Calculations on lanthanum niobium oxide (LaNb<sub>7</sub>O<sub>19</sub>) (#150) with DFT-r2SCAN (remark: elastically unstable) yield an elastic constant (C11) of 181 GPa, an elastic constant (C12) of 255 GPa, an elastic constant (C13) of 91.0 GPa, an elastic constant (C33) of 368 GPa, an elastic constant (C44) of 71.4 GPa and an elastic constant (C14) of 1.0 GPa.